Calculated properties

Calculations on MgZrTi2C (magnesium zirconium titanium carbide) (space group P4/mmm) with r2SCAN meta-GGA yield an unsigned quadrupole coupling constant (QCC) of Zr of 85.1 MHz, a frequency of the uppermost Zr NQR line of 25.5 MHz, a Vzz at the Ti nucleus of -11.4 ×10²¹ V/m², a titanium electric field gradient (EFG) asymmetry parameter of 0.04, an unsigned quadrupole coupling constant (QCC) of Ti of 68.0 MHz and a frequency of the uppermost Ti NQR line of 14.6 MHz.
Calculations on intermetallic Hf2Co2Ni5 (space group C2/m) with r2SCAN meta-GGA yield an unsigned quadrupole coupling constant (QCC) of Co of 18.0 MHz and a frequency of the uppermost Co NQR line of 3.55 MHz.
Calculations on Rb2TlAlSb2 (rubidium thallium aluminum antimonide) (space group Ibam) with r2SCAN+rVV10 yield an unsigned quadrupole coupling constant (QCC) of Sb of 107 MHz and a frequency of the uppermost Sb NQR line of 31.2 MHz.
With r2SCAN meta-GGA, we obtain for PdCrIrO6 (palladium chromium iridium oxide) (space group P-31c) an unsigned quadrupole coupling constant (QCC) of O of 5.75 MHz and a frequency of the uppermost O NQR line of 1.54 MHz.
With r2SCAN meta-GGA, we obtain for PtBi2S (space group R-3m) an unsigned quadrupole coupling constant (QCC) of S of 2.14 MHz and a frequency of the uppermost S NQR line of 1.07 MHz.
Calculations on intermetallic Zn8GaAl2 (space group C2/m) with r2SCAN meta-GGA yield an unsigned quadrupole coupling constant (QCC) of Al of 1.24 MHz and a frequency of the uppermost Al NQR line of 0.360 MHz.
Calculations on ZrNiRhAu (space group Pmmm) with r2SCAN meta-GGA yield an unsigned quadrupole coupling constant (QCC) of Ni of 10.8 MHz, a frequency of the uppermost Ni NQR line of 5.67 MHz, a Vzz at the Rh nucleus of -9.66 ×10²¹ V/m² and a rhodium electric field gradient (EFG) asymmetry parameter of 0.34.
With r2SCAN+rVV10, we obtain for Rb8I3BrCl4 (space group R-3m) an unsigned quadrupole coupling constant (QCC) of Br of 19.7 MHz and a frequency of the uppermost Br NQR line of 9.86 MHz.
Calculations on Sc6AsO12 (space group R-3) with r2SCAN meta-GGA yield an unsigned quadrupole coupling constant (QCC) of As of 12.0 MHz and a frequency of the uppermost As NQR line of 6.00 MHz.
With r2SCAN+U+rVV10, we obtain for NaCrGe2Cl8 (space group P-1) an unsigned quadrupole coupling constant (QCC) of Cr of 11.2 MHz, a frequency of the uppermost Cr NQR line of 5.68 MHz, a Vzz at the Ge nucleus of -12.6 ×10²¹ V/m², a germanium electric field gradient (EFG) asymmetry parameter of 0.05, an unsigned quadrupole coupling constant (QCC) of Ge of 59.5 MHz and a frequency of the uppermost Ge NQR line of 9.91 MHz.
With r2SCAN meta-GGA, we obtain for YFeB2 (space group Pnma) an unsigned quadrupole coupling constant (QCC) of B of 0.395 MHz and a frequency of the uppermost B NQR line of 0.202 MHz.
Calculations on Nb5B2As (space group I4/mcm) with r2SCAN meta-GGA yield an unsigned quadrupole coupling constant (QCC) of As of 46.1 MHz and a frequency of the uppermost As NQR line of 23.0 MHz.
With r2SCAN meta-GGA, we obtain for LuBi(BO3)2 (space group R-3) an unsigned quadrupole coupling constant (QCC) of Bi of 73.2 MHz, a frequency of the uppermost Bi NQR line of 12.2 MHz, a Vzz at the B nucleus of 3.14 ×10²¹ V/m², a boron electric field gradient (EFG) asymmetry parameter of 0.00, an unsigned quadrupole coupling constant (QCC) of B of 3.08 MHz and a frequency of the uppermost B NQR line of 1.54 MHz.
With r2SCAN+rVV10, we obtain for CsMnTe2 (cesium manganese telluride) (space group C2/m) an unsigned quadrupole coupling constant (QCC) of Mn of 8.93 MHz and a frequency of the uppermost Mn NQR line of 2.58 MHz.
With r2SCAN meta-GGA, we obtain for intermetallic ZrMo4 (space group I4/m) an unsigned quadrupole coupling constant (QCC) of Mo of 1.58 MHz and a frequency of the uppermost Mo NQR line of 0.457 MHz.
Calculations on NbVO4 (niobium vanadium oxide) (space group P21/c) with r2SCAN+U yield an unsigned quadrupole coupling constant (QCC) of V of 7.99 MHz and a frequency of the uppermost V NQR line of 1.54 MHz.
Calculations on GdCrOSe2 (space group C2/m) with r2SCAN meta-GGA yield an unsigned quadrupole coupling constant (QCC) of O of 2.06 MHz and a frequency of the uppermost O NQR line of 0.619 MHz.
Calculations on CaIn2Cl6 (calcium indium chloride) (space group C2/c) with r2SCAN+rVV10 yield an unsigned quadrupole coupling constant (QCC) of In of 308 MHz and a frequency of the uppermost In NQR line of 51.1 MHz.
Calculations on CaZn2Ga2 (space group I4/mmm) with r2SCAN meta-GGA yield an unsigned quadrupole coupling constant (QCC) of Zn of 7.46 MHz, a frequency of the uppermost Zn NQR line of 2.24 MHz, a Vzz at the Ga nucleus of -4.73 ×10²¹ V/m², a gallium electric field gradient (EFG) asymmetry parameter of 0.00, an unsigned quadrupole coupling constant (QCC) of Ga of 19.5 MHz and a frequency of the uppermost Ga NQR line of 9.77 MHz.
With r2SCAN+rVV10, we obtain for C8H16Cu4I4S4 (space group P4/n) an unsigned quadrupole coupling constant (QCC) of S of 36.7 MHz, a frequency of the uppermost S NQR line of 19.6 MHz, a Vzz at the I nucleus of 42.2 ×10²¹ V/m², an iodine electric field gradient (EFG) asymmetry parameter of 0.31, an unsigned quadrupole coupling constant (QCC) of I of 702 MHz and a frequency of the uppermost I NQR line of 207 MHz.
With r2SCAN+rVV10, we obtain for CaLa2ZrAs4 (space group P2/m) an unsigned quadrupole coupling constant (QCC) of Zr of 15.5 MHz and a frequency of the uppermost Zr NQR line of 4.58 MHz.
Calculations on intermetallic Sc2Ga2Al3 (space group C2/m) with r2SCAN meta-GGA yield an unsigned quadrupole coupling constant (QCC) of Ga of 16.2 MHz and a frequency of the uppermost Ga NQR line of 8.11 MHz.
Calculations on LuBi2O4Cl (space group P4/mmm) with r2SCAN meta-GGA yield an unsigned quadrupole coupling constant (QCC) of Bi of 279 MHz, a frequency of the uppermost Bi NQR line of 46.5 MHz, a Vzz at the O nucleus of 5.87 ×10²¹ V/m², an oxygen electric field gradient (EFG) asymmetry parameter of 0.98, an unsigned quadrupole coupling constant (QCC) of O of 3.64 MHz and a frequency of the uppermost O NQR line of 0.965 MHz.
Calculations on CuZn2AlSe4 (copper zinc aluminum selenide) (space group I-42m) with r2SCAN meta-GGA yield an unsigned quadrupole coupling constant (QCC) of Zn of 0.612 MHz, a frequency of the uppermost Zn NQR line of 0.184 MHz, a Vzz at the Al nucleus of -0.088 ×10²¹ V/m², an aluminum electric field gradient (EFG) asymmetry parameter of 0.00, an unsigned quadrupole coupling constant (QCC) of Al of 0.311 MHz and a frequency of the uppermost Al NQR line of 0.093 MHz.